Calculated properties

* AuHf in Pm-3m: DFT (PBE) electronic density of states near the Fermi level (within about 0.2 eV) 1.241 states/eV per atom, average v_F 3.843 10⁵ m/s, stiffness matrix element C11 138.8 GPa, stiffness matrix element C12 150.9 GPa, stiffness matrix element C44 32.93 GPa
* CuZr3 in Pm-3m: DFT (r2SCAN) electronic density of states near the Fermi level (within about 0.2 eV) 1.225 states/eV per atom, average v_F 2.800 10⁵ m/s
* CaCoO3 in Pm-3m: PBE+U electronic density of states near the Fermi level (within about 0.2 eV) 0.589 states/eV per atom, electron spin polarization in an energy window around E_F -71.19 %, maximum site-projected spin moment 2.188 μB
* SbTaAs2Cl2 in P3m1: DFT-LDA electronic density of states near the Fermi level (within about 0.2 eV) 0.766 states/eV per atom
* ordered Pt2Ge0.5Si0.5 in P-6m2, pressure: 2.5 GPa: DFT (PBE) electronic density of states near the Fermi level (within about 0.2 eV) 0.468 states/eV per atom
* AlCu2Pt in R-3m, using the NiCu2Al cell parameters: DFT (PBEsol) electronic density of states near the Fermi level (within about 0.2 eV) 0.355 states/eV per atom, average v_F 6.804 10⁵ m/s, Drude plasma energy ħω_p averaged over directions 6.852 eV, bare in-plane plasma frequency ω_p,ab 7.727 eV, Drude ħω_p (c-axis component) 4.627 eV, product of resistivity and electron mean free path, averaged over directions 8.482 10⁻¹⁶ Ω m²
* Ni2Fe2O in Cmmm, -1.5% strain applied along the [001] axis: DFT (PBE) electronic density of states near the Fermi level (within about 0.2 eV) 0.599 states/eV per atom, electron spin polarization in an energy window around E_F -56.83 %, maximum site-projected spin moment 2.907 μB
* ZnPtSc4 in C2/m: DFT-LDA electronic density of states near the Fermi level (within about 0.2 eV) 1.454 states/eV per atom
* Zn3Au in Pm-3m: AM05 (remark: doubtful) electronic density of states near the Fermi level (within about 0.2 eV) 0.243 states/eV per atom
* RuIr2Co in C2/m, +1.6% biaxial strain in the (001) plane: DFT (PBE) electronic density of states near the Fermi level (within about 0.2 eV) 1.183 states/eV per atom, average v_F 4.082 10⁵ m/s, electron spin polarization in an energy window around E_F -12.41 %, maximum site-projected spin moment 1.360 μB, strain energy per atom 12.00 meV per atom, mean in-plane stress σ_∥ (positive = tensile) 8.672 GPa
* WTaN2 in P3m1, on the lattice of WMoN2: SCAN electronic density of states near the Fermi level (within about 0.2 eV) 0.710 states/eV per atom
* Al2NiCo in P4/mmm, (110)-plane biaxial strain: -1.2%: LAK electronic density of states near the Fermi level (within about 0.2 eV) 0.265 states/eV per atom, average v_F 7.193 10⁵ m/s, electron spin polarization in an energy window around E_F 14.37 %, maximum site-projected spin moment 1.162 μB
* NbSF2 in P4/mmm: revPBE electronic density of states near the Fermi level (within about 0.2 eV) 0.505 states/eV per atom, average v_F 4.662 10⁵ m/s, Hill shear modulus 44.19 GPa, Hill-averaged Young's modulus 115.6 GPa, stiffness matrix element C11 236.3 GPa, stiffness matrix element C12 17.53 GPa
* HfVCN in R3m: MS2 electronic density of states near the Fermi level (within about 0.2 eV) 0.423 states/eV per atom, average v_F 4.298 10⁵ m/s
* bismuth-I, -1.5% (0001) biaxial strain, out-of-plane dimension fixed: vdW-DF electronic density of states near the Fermi level (within about 0.2 eV) 0.112 states/eV per atom, strain energy per atom 4.335 meV per atom, mean in-plane stress σ_∥ (positive = tensile) -1.173 GPa
* TiTa2W2Cr in C2/m: DFT (PBEsol) electronic density of states near the Fermi level (within about 0.2 eV) 0.443 states/eV per atom
* Fe2YSi2 in I4/mmm: DFT (PBE) electronic density of states near the Fermi level (within about 0.2 eV) 0.889 states/eV per atom
* InNiPd in P4/nmm: BLYP electronic density of states near the Fermi level (within about 0.2 eV) 0.545 states/eV per atom
* C49 HfSi2 in Cmcm: rev-vdW-DF2 electronic density of states near the Fermi level (within about 0.2 eV) 0.245 states/eV per atom
* fcc barium: DFT (PBE) electronic density of states near the Fermi level (within about 0.2 eV) 1.677 states/eV per atom, average v_F 2.679 10⁵ m/s, Hill shear modulus 3.87 GPa, Hill-averaged Young's modulus 10.03 GPa, stiffness matrix element C11 9.19 GPa, stiffness matrix element C12 7.64 GPa [experimental value: Ba (Im-3m): shear modulus = 5 GPa; Ba (bcc, Im-3m): Young's modulus = 12.8 GPa (300 K, annealed)]
* ZnAg in P4/mmm: DFT-LDA electronic density of states near the Fermi level (within about 0.2 eV) 0.228 states/eV per atom
* Sn2FeMn5 in Amm2, pressure: 10 GPa: AM05 electronic density of states near the Fermi level (within about 0.2 eV) 0.853 states/eV per atom, electron spin polarization in an energy window around E_F 36.71 %, maximum site-projected spin moment 1.637 μB
* AlInTe3 in P63/mmc, pressure: 2 GPa: PBE+D3(BJ) (remark: doubtful) electronic density of states near the Fermi level (within about 0.2 eV) 0.129 states/eV per atom
* Al5PtW2 in P4/mmm, using the W2NiAl5 cell parameters: DFT (r2SCAN) electronic density of states near the Fermi level (within about 0.2 eV) 0.458 states/eV per atom